According to HSE06, an N vacancy near the interface of SiO2 on the polar faces of GaN (3.2 Å into the GaN from interface 2, the N face, (000-1), of GaN against SiO2, at a site bonded to 4 Ga) (remark: one site in one model; a metastable level; this method missed its lab check) has a transition level above valence band of amorphous SiO2 (0/-1) of 3.98 eV and a transition level below conduction band of amorphous SiO2 (0/-1) of 3.49 eV.